Formula; Case; Method; Remark; Result
amorphous oxide of In and Ga in the atomic ratio 2:1; O atom (bonded to 1 In and 2 Ga at 1.82 to 2.08 Å), defect-free, quenched sample 7; r²SCAN; "such values missed their lab check; a learned potential made the glass"; "quadrupole coupling C_Q of ¹⁷O 6.00 MHz; field-gradient asymmetry η 0.38"
amorphous In-Ga-Zn oxide (In:Ga:Zn = 10:1:1); O atom (bonded to 3 In and 1 Ga at 1.85 to 2.40 Å), defect-free, quenched sample 6; HSE06 on r2SCAN geometries; "such values missed their lab check; a learned potential made the glass"; quadrupole coupling C_Q of ¹⁷O -2.86 MHz
non-crystalline In–Ga–Zn oxide with [In]:[Ga]:[Zn] = 1:4:1; "O atom (bonded to 2 In and 1 Ga; 3.32 Å from the defect) at an O vacancy (charge 0; the missing O was bonded to 1 In and 2 Ga; nearest metals In at 1.2 Å, Ga at 1.6 Å, Ga at 3.2 Å, Ga at 3.3 Å and Ga at 3.4 Å)"; r²SCAN; "such values missed their lab check; a learned potential made the glass; includes a lasting rearrangement of the glass"; "quadrupole coupling C_Q of ¹⁷O 4.73 MHz; field-gradient asymmetry η 0.12"
non-crystalline In–Ga–Zn oxide with [In]:[Ga]:[Zn] = 2:3:1; "O atom (bonded to 1 In, 1 Ga and 1 Zn; to 2 In, 1 Ga and 1 Zn without the defect; 3.46 Å from the defect) at an O vacancy (charge +2; the missing O was bonded to 3 In and 1 Ga; nearest metals In at 2.4 Å, In at 2.4 Å, In at 2.5 Å, Ga at 2.6 Å and Ga at 2.6 Å)"; LAK on r2SCAN geometries; "such values missed their lab check; a learned potential made the glass; includes a lasting rearrangement of the glass"; quadrupole coupling C_Q of ¹⁷O -4.47 MHz
amorphous oxide of In and Zn in the atomic ratio 5:1; "O atom (bonded to 3 In; 3.87 Å from the defect) at an O vacancy holding two H (charge 0; as two H on metals; the missing O was bonded to 2 In and 1 Zn; nearest metals Zn at 1.9 Å, In at 2.2 Å, In at 2.4 Å, Zn at 3.2 Å and In at 3.4 Å)"; r²SCAN; "such values missed their lab check; a learned potential made the glass; the structure isn't a minimum in HSE06"; "quadrupole coupling C_Q of ¹⁷O 3.03 MHz; field-gradient asymmetry η 0.88"
amorphous oxide of In and Ga in the atomic ratio 1:2; "O atom (bonded to 2 In and 1 Ga; to 1 In and 2 Ga without the defect; 3.30 Å from the defect) at an O vacancy with two H 3.5 and 4.1 Å away (charge 0; as two H on metals; the missing O was bonded to 1 In and 2 Ga; the metals nearest to the vacant site are Ga at 2.0 Å, In at 2.0 Å, Ga at 2.3 Å, In at 3.0 Å and In at 3.5 Å)"; LAK on r2SCAN geometries; "such values missed their lab check; a learned potential made the glass"; quadrupole coupling C_Q of ¹⁷O 4.96 MHz
amorphous oxide of Ga and Zn in the atomic ratio 1:5; "O atom (bonded to 1 Ga and 2 Zn; 2.91 Å from the defect) at an O vacancy (charge +2; the missing O was bonded to 1 Ga and 2 Zn; nearest metals Ga at 1.8 Å, Zn at 2.1 Å, Zn at 2.5 Å, Zn at 3.2 Å and Zn at 3.6 Å)"; LAK on r2SCAN geometries; "such values missed their lab check; a learned potential made the glass"; quadrupole coupling C_Q of ¹⁷O 4.14 MHz
amorphous In-Zn oxide (In:Zn = 2:1); "O atom (bonded to 3 In and 1 Zn; 3.15 Å from the defect) at an O vacancy (charge +2; the missing O was bonded to 4 In and 1 Zn; nearest metals In at 2.3 Å, In at 2.3 Å, Zn at 2.4 Å, In at 2.4 Å and In at 2.5 Å)"; r²SCAN; "such values missed their lab check; a learned potential made the glass"; "quadrupole coupling C_Q of ¹⁷O -3.07 MHz; field-gradient asymmetry η 0.29"
amorphous oxide of Ga and Zn in the atomic ratio 2:1; "O atom (bonded to 3 Ga and 1 Zn; 2.95 Å from the defect) at interstitial H (charge -1; as H on metal; nearest metals Ga at 1.5 Å, Zn at 2.4 Å, Ga at 2.5 Å, Ga at 2.9 Å and Ga at 3.3 Å)"; HSE06 on r2SCAN geometries; "such values missed their lab check; a learned potential made the glass; usually not the lowest form at this charge"; quadrupole coupling C_Q of ¹⁷O -2.87 MHz
amorphous In-Ga-Zn oxide (In:Ga:Zn = 3:1:1); "O atom (bonded to 3 In and 1 Zn; 3.64 Å from the defect) at interstitial H (charge -1; as H on metal; nearest metals In at 1.8 Å, In at 2.2 Å, In at 2.8 Å, Ga at 3.6 Å and In at 3.6 Å)"; LAK on r2SCAN geometries; "such values missed their lab check; a learned potential made the glass; the structure isn't a minimum in HSE06; usually not the lowest form at this charge; includes a lasting rearrangement of the glass"; quadrupole coupling C_Q of ¹⁷O 3.53 MHz
amorphous oxide of In and Zn in the atomic ratio 1:2; "O atom (bonded to 1 In and 3 Zn; 3.49 Å from the defect) at interstitial H (charge +1; as a hydroxyl; nearest metals Zn at 2.3 Å, Zn at 2.5 Å, Zn at 2.5 Å, In at 2.6 Å and Zn at 2.7 Å)"; r²SCAN; "such values missed their lab check; a learned potential made the glass"; "quadrupole coupling C_Q of ¹⁷O -2.12 MHz; field-gradient asymmetry η 0.68"
non-crystalline In–Ga–Zn oxide with [In]:[Ga]:[Zn] = 1:3:6; "O atom (bonded to 1 Ga and 2 Zn; 2.80 Å from the defect) at interstitial H (charge -1; as H on metal; nearest metals Zn at 1.7 Å, Zn at 1.8 Å, Zn at 1.9 Å, Zn at 2.4 Å and Ga at 3.1 Å)"; LAK on r2SCAN geometries; "such values missed their lab check; a learned potential made the glass; usually not the lowest form at this charge; includes a lasting rearrangement of the glass"; quadrupole coupling C_Q of ¹⁷O 4.72 MHz
amorphous Ga-Zn oxide (Ga:Zn = 1:1); O atom (bonded to 1 Ga and 2 Zn at 1.81 to 1.98 Å) (the lower in coupling of 2 such), defect-free, quenched sample 5; r²SCAN; "such values missed their lab check; a learned potential made the glass"; "quadrupole coupling C_Q of ¹⁷O 4.70 MHz; field-gradient asymmetry η 0.69"
non-crystalline In–Ga–Zn oxide with [In]:[Ga]:[Zn] = 2:1:3; "O atom (bonded to 1 In, 1 Ga and 1 Zn; to 2 In, 1 Ga and 1 Zn without the defect; 2.65 Å from the defect) at an O vacancy holding two H (charge +2; as one H on metal and a hydroxyl; the missing O was bonded to 4 In; nearest metals In at 2.2 Å, In at 2.2 Å, In at 2.5 Å, Zn at 3.0 Å and In at 3.1 Å)"; r²SCAN; "such values missed their lab check; a learned potential made the glass; includes a lasting rearrangement of the glass"; "quadrupole coupling C_Q of ¹⁷O 4.58 MHz; field-gradient asymmetry η 0.30"
non-crystalline In–Ga–Zn oxide with [In]:[Ga]:[Zn] = 3:2:1; O atom (bonded to 2 In and 2 Ga at 1.85 to 2.63 Å), defect-free, quenched sample 3; HSE06 on r2SCAN geometries; "such values missed their lab check; a learned potential made the glass"; quadrupole coupling C_Q of ¹⁷O 4.08 MHz
amorphous oxide of In and Zn in the atomic ratio 1:3; O atom (bonded to 3 Zn at 1.87 to 1.91 Å), defect-free, quenched sample 7; HSE06 on r2SCAN geometries; "such values missed their lab check; a learned potential made the glass"; quadrupole coupling C_Q of ¹⁷O 4.53 MHz
amorphous oxide of In and Ga in the atomic ratio 1:5; O atom (bonded to 4 Ga at 1.89 to 2.27 Å), defect-free, quenched sample 5; r²SCAN; "such values missed their lab check; a learned potential made the glass; the sign means little, as η is near 1"; "quadrupole coupling C_Q of ¹⁷O 3.49 MHz; field-gradient asymmetry η 0.98"
amorphous In-Zn oxide (In:Zn = 1:5); "O atom (bonded to 4 Zn; 2.88 Å from the defect) at two interstitial H from a split H2 (charge 0; as one H on metal and a hydroxyl; the metals nearest to either H are Zn at 1.6 Å, Zn at 2.4 Å, Zn at 2.5 Å, In at 2.6 Å and In at 2.7 Å)"; r²SCAN; "such values missed their lab check; a learned potential made the glass; includes a lasting rearrangement of the glass"; "quadrupole coupling C_Q of ¹⁷O -1.51 MHz; field-gradient asymmetry η 0.37"
amorphous oxide of Ga and Zn in the atomic ratio 5:1; "O atom (bonded to 3 Ga; 2.58 Å from the defect) at interstitial H (charge +1; as a hydroxyl; nearest metals Ga at 2.3 Å, Ga at 2.4 Å, Ga at 2.7 Å, Ga at 2.9 Å and Ga at 3.1 Å)"; LAK on r2SCAN geometries; "such values missed their lab check; a learned potential made the glass; the sign means little, as η is near 1"; quadrupole coupling C_Q of ¹⁷O -4.28 MHz
non-crystalline In–Ga–Zn oxide with [In]:[Ga]:[Zn] = 1:1:2; "O atom (bonded to 2 In and 2 Zn; 2.86 Å from the defect) at an O vacancy (charge 0; the missing O was bonded to 2 In, 1 Ga and 1 Zn; nearest metals Ga at 1.6 Å, In at 1.9 Å, Zn at 2.3 Å, In at 2.7 Å and Ga at 3.0 Å)"; HSE06 on r2SCAN geometries; "such values missed their lab check; a learned potential made the glass; includes a lasting rearrangement of the glass"; quadrupole coupling C_Q of ¹⁷O 1.97 MHz
amorphous oxide of Ga and Zn in the atomic ratio 1:2; "O atom (bonded to 1 Ga and 2 Zn; 3.53 Å from the defect) at interstitial H (charge -1; as a hydroxyl; nearest metals Ga at 2.4 Å, Zn at 2.5 Å, Zn at 2.5 Å, Zn at 2.7 Å and Zn at 2.7 Å)"; LAK on r2SCAN geometries; "such values missed their lab check; a learned potential made the glass; metals trap two of the electrons, and in HSE06 such forms are almost never as stable as charge +1; includes a lasting rearrangement of the glass"; quadrupole coupling C_Q of ¹⁷O 3.74 MHz
amorphous InGaZnO4 (cooled at 270 K/ps); "O atom (bonded to 1 Ga and 3 Zn; 3.16 Å from the defect) at interstitial H (charge +1; as a hydroxyl; nearest metals Zn at 2.3 Å, Zn at 2.6 Å, In at 2.7 Å, Ga at 2.7 Å and Zn at 2.7 Å)"; LAK on r2SCAN geometries; "such values missed their lab check; a learned potential made the glass"; quadrupole coupling C_Q of ¹⁷O -2.37 MHz
amorphous oxide of In and Ga in the atomic ratio 1:1; O atom (bonded to 4 In at 2.12 to 2.33 Å), defect-free, quenched sample 6; r²SCAN; "such values missed their lab check; a learned potential made the glass"; "quadrupole coupling C_Q of ¹⁷O 0.61 MHz; field-gradient asymmetry η 0.52"
amorphous In-Ga-Zn oxide (In:Ga:Zn = 5:1:6); "O atom (bonded to 1 In and 3 Zn; 3.97 Å from the defect) at interstitial H (charge +1; as a hydroxyl; nearest metals Zn at 2.4 Å, Ga at 2.6 Å, Zn at 2.6 Å, Zn at 2.7 Å and In at 2.8 Å)"; r²SCAN; "such values missed their lab check; a learned potential made the glass"; "quadrupole coupling C_Q of ¹⁷O -2.24 MHz; field-gradient asymmetry η 0.87"